DFT results

Formula & Functional & Result \\
\hline
HF adsorbed on Mo(321) & rev-vdW-DF2 & change in zero-point vibrational energy (ZPVE) upon adsorption 0.01 eV; Bader net charge Q_ads -0.16 e; work-function difference between the surface with and without the adsorbate, one adsorbate per 1.11 nm² 0.09 eV; harmonic ν_max of the adsorbate 2805 cm-1 \\
HI on Al/Ir-terminated IrAl(110) & rev-vdW-DF2 & change in zero-point vibrational energy (ZPVE) upon adsorption 0.03 eV; Bader net charge Q_ads 0.17 e; work-function difference between the surface with and without the adsorbate, one adsorbate per 1.02 nm² -0.66 eV; harmonic ν_max of the adsorbate 2004 cm-1 \\
ScCl3 on Al/Sc-terminated Al3Sc(111) & rev-vdW-DF2 & change in zero-point vibrational energy (ZPVE) upon adsorption 0.02 eV; Bader net charge Q_ads -0.62 e; work-function difference between the surface with and without the adsorbate, one adsorbate per 1.16 nm² 0.31 eV; harmonic ν_max of the adsorbate 288 cm-1 \\
SiH3CH2CHCH2* on Si-terminated PtSi(011) (setting with b < a < c) & rev-vdW-DF2 & change in zero-point vibrational energy (ZPVE) upon adsorption 0.04 eV; Bader net charge Q_ads -1.12 e; work-function difference between the surface with and without the adsorbate, one adsorbate per 1.58 nm² -0.38 eV; harmonic ν_max of the adsorbate 2986 cm-1 \\
HCHO adsorbed on Ru(10-11) & rev-vdW-DF2 & change in zero-point vibrational energy (ZPVE) upon adsorption 0.03 eV; Bader net charge Q_ads -0.68 e; work-function difference between the surface with and without the adsorbate, one adsorbate per 0.93 nm² -0.24 eV; harmonic ν_max of the adsorbate 2862 cm-1 \\
CH2CHOH/Cu(111) & rev-vdW-DF2 & change in zero-point vibrational energy (ZPVE) upon adsorption 0.03 eV; Bader net charge Q_ads 0.07 e; work-function difference between the surface with and without the adsorbate, one adsorbate per 0.9 nm² -0.65 eV; harmonic ν_max of the adsorbate 3498 cm-1 \\
C2H6* on Si-terminated C54-TiSi2(111) & rev-vdW-DF2 & change in zero-point vibrational energy (ZPVE) upon adsorption 0.01 eV; Bader net charge Q_ads -0.04 e; work-function difference between the surface with and without the adsorbate, one adsorbate per 1.36 nm² -0.04 eV; harmonic ν_max of the adsorbate 3005 cm-1 \\
NH3 on Co/Si-terminated CoSi(100) & rev-vdW-DF2 & change in zero-point vibrational energy (ZPVE) upon adsorption 0.12 eV; Bader net charge Q_ads 0.13 e; work-function difference between the surface with and without the adsorbate, one adsorbate per 1.17 nm² -0.76 eV; harmonic ν_max of the adsorbate 3444 cm-1 \\
CH(CH3)CH2CH2CH2CH2 ring adsorbed on Ir(111) & rev-vdW-DF2 & change in zero-point vibrational energy (ZPVE) upon adsorption -0.09 eV; Bader net charge Q_ads 0.09 e; work-function difference between the surface with and without the adsorbate, one adsorbate per 1.03 nm² -0.86 eV; harmonic ν_max of the adsorbate 2996 cm-1 \\
O2 adsorption on Si-terminated MnP-type RhSi(011), axes ordered b < a < c & rev-vdW-DF2 & change in zero-point vibrational energy (ZPVE) upon adsorption 0.03 eV; Bader net charge Q_ads -1.63 e; work-function difference between the surface with and without the adsorbate, one adsorbate per 1.58 nm² 0.48 eV; harmonic ν_max of the adsorbate 576 cm-1 \\
cyclo[CH2CH2CH2CH2CH2] adsorbed on Si-terminated NbSi2(10-12) & rev-vdW-DF2 & change in zero-point vibrational energy (ZPVE) upon adsorption 0 eV; Bader net charge Q_ads -0.06 e; work-function difference between the surface with and without the adsorbate, one adsorbate per 1.53 nm² -0.12 eV; harmonic ν_max of the adsorbate 2992 cm-1 \\
BH2F adsorbed on W(110) & rev-vdW-DF2 & change in zero-point vibrational energy (ZPVE) upon adsorption 0.01 eV; Bader net charge Q_ads -0.70 e; work-function difference between the surface with and without the adsorbate, one adsorbate per 1.14 nm² 0.10 eV; harmonic ν_max of the adsorbate 1600 cm-1 \\
CH3CH2CH3 adsorbed on N/Ti-terminated TiN(100) & rev-vdW-DF2 & change in zero-point vibrational energy (ZPVE) upon adsorption 0.01 eV; Bader net charge Q_ads -0.04 e; work-function difference between the surface with and without the adsorbate, one adsorbate per 1.07 nm² -0.21 eV; harmonic ν_max of the adsorbate 3004 cm-1 \\
Mo((CH3)3CN)2(N(CH3)2)2 adsorbed on Mo/Si-terminated tetragonal MoSi2(110) & rev-vdW-DF2 & change in zero-point vibrational energy (ZPVE) upon adsorption 0.03 eV; Bader net charge Q_ads -0.72 e; work-function difference between the surface with and without the adsorbate, one adsorbate per 1.61 nm² -0.73 eV; harmonic ν_max of the adsorbate 3075 cm-1 \\
C2H4 adsorbed on Co(0001) & rev-vdW-DF2 & change in zero-point vibrational energy (ZPVE) upon adsorption 0.01 eV; Bader net charge Q_ads -0.32 e; work-function difference between the surface with and without the adsorbate, one adsorbate per 0.85 nm² -0.59 eV; harmonic ν_max of the adsorbate 3080 cm-1 \\
SiH3N(CH3)2 on Si-terminated CoSi2(111) & rev-vdW-DF2 & change in zero-point vibrational energy (ZPVE) upon adsorption 0.06 eV; Bader net charge Q_ads -0.05 e; work-function difference between the surface with and without the adsorbate, one adsorbate per 1.12 nm² -1.12 eV; harmonic ν_max of the adsorbate 3029 cm-1 \\